Within ωB97X-D3(BJ), gaseous ZrCl3(NSi2H6)⁻ (doublet, anion of: trichloro(disilylamido)zirconium) is found to have a net Hirshfeld charge on the Zr atom of 0.41 e, a least positive Hirshfeld partial charge among the chlorine atoms of -0.33 e, a most positive Hirshfeld charge on a single Cl atom of -0.31 e, a Hirshfeld charge on the disilylamido ligand of -0.44 e, a Zr Hirshfeld spin population of 0.79 and an integrated spin density on each Cl atom (Hirshfeld partitioning) of 0.04.
gaseous ZrCl(NH2)3⁺ (doublet, cation of: triamidochlorozirconium) was studied in ωB97X-D3(BJ), where its net Hirshfeld charge on the Zr atom equals 0.86 e, its net Hirshfeld charge on the Cl atom equals -0.14 e, its lowest Hirshfeld group charge among the amido ligands equals -0.04 e, its most positive Hirshfeld (stockholder) charge on any NH₂ ligand equals 0.34 e, its Zr Hirshfeld spin population equals -0.01 and its Cl Hirshfeld spin population equals 0.00.
gaseous ZrCl3(OAc)⁺ (doublet, cation of: (acetato)trichlorozirconium) was studied in ωB97X-D3(BJ), where its net Hirshfeld charge on the Zr atom equals 0.84 e, its least positive Hirshfeld partial charge among the chlorine atoms equals -0.06 e, its most positive Hirshfeld charge on a single Cl atom equals 0.08 e, its Hirshfeld charge on the acetato ligand equals 0.06 e, its Zr Hirshfeld spin population equals 0.00 and its lowest Hirshfeld atomic spin density among the Cl atoms equals 0.00.
Within ωB97X-D3(BJ), gaseous ZrMe⁻ (triplet, anion of: methylzirconium) is found to have a net Hirshfeld charge on the Zr atom of -0.58 e, a Hirshfeld charge on the CH₃ ligand of -0.42 e, a Zr Hirshfeld spin population of 1.95 and a spin population on the CH₃ ligand from Hirshfeld analysis of 0.05.
Within ωB97X-D3(BJ), gaseous ZrCl3(OtBu) (name: (tert-butoxo)trichlorozirconium) is found to have a net Hirshfeld charge on the Zr atom of 0.67 e, a Hirshfeld partial charge on each chlorine atom of -0.20 e and a total Hirshfeld charge of the OC(CH₃)₃ fragment of -0.06 e.
gaseous Zr(OMe)4(CO)⁺ (doublet, cation of: carbonyltetramethoxozirconium) was studied in ωB97X-D3(BJ), where its net Hirshfeld charge on the Zr atom equals 0.82 e, its algebraically smallest sum of Hirshfeld atomic charges over one CH₃O ligand equals -0.12 e, its max. Hirshfeld charge per OMe ligand equals 0.32 e, its sum of Hirshfeld atomic charges over the CO ligand equals 0.24 e, its Zr Hirshfeld spin population equals 0.00 and its lowest net spin population on one methoxy moiety from Hirshfeld partitioning equals 0.02.
gaseous ZrMeCl⁻ (doublet, anion of: chloro(methyl)zirconium) was studied in ωB97X-D3(BJ), where its net Hirshfeld charge on the Zr atom equals -0.22 e, its Hirshfeld charge on the CH₃ ligand equals -0.40 e, its net Hirshfeld charge on the Cl atom equals -0.39 e, its Zr Hirshfeld spin population equals 0.98, its spin population on the CH₃ ligand from Hirshfeld analysis equals 0.01 and its Cl Hirshfeld spin population equals 0.01.
Within ωB97X-D3(BJ), gaseous Zr(MeCp)(OMe)⁺ (doublet, cation of: methoxo(methylcyclopentadienyl)zirconium) is found to have a net Hirshfeld charge on the Zr atom of 0.92 e, a net charge on the methylcyclopentadienyl ligand from Hirshfeld population analysis of 0.20 e, a Hirshfeld fragment charge of CH3O of -0.12 e, a Zr Hirshfeld spin population of 0.88, a methylcyclopentadienyl Hirshfeld spin population of 0.12 and a Hirshfeld spin population on the methoxo ligand of 0.00.